Compound, Symmetry, Case, Functional, Remark, A_iso(⁶⁹Ga) [MHz], "b(⁶⁹Ga) (axial hf term, A∥ = a + 2b) [MHz]"
wurtzite GaN, P63mc, "F on N's site next to Mn on Ga's site, charge +2, spin 2, about Cs symmetry, nucleus: Ga with 4 N at 1.93 to 1.97 Å, 3.02 Å from the atom with the most spin, mean of 2 alike", PBEsol on HSE06 geometries, the isotropic part lacks core polarization, 15.7, 1.42
β-Ga2O3, C2/m, "defect pair of a Ca-for-Ga substitution and a N-for-O substitution (CaGa–NO), charge +3, spin 1/2, on the O site with 3 Ga at a mean 1.91 Å and the Ga site with 6 O at a mean 2.00 Å, about C1 symmetry, nucleus: Ga with 4 O at 1.78 to 2.02 Å, 2.76 Å from the atom with the most spin", DD-PBE0 on HSE06 geometries, the isotropic part lacks core polarization, 51.8, 5.85
zinc blende GaAs, F-43m, "defect pair of a B-for-Ga substitution and an As vacancy (BGa–VAs), charge 0, spin 1/2, about Cs symmetry, nucleus: Ga with 3 As at 2.50 to 2.62 Å and 1 Ga at 2.86 Å, 4.15 Å from the atom with the most spin, mean of 2 alike", PBEsol on HSE06 geometries, "this charge is never the stable one; rough, as it's sensitive to the k-mesh; the isotropic part lacks core polarization", 52.2, 1.19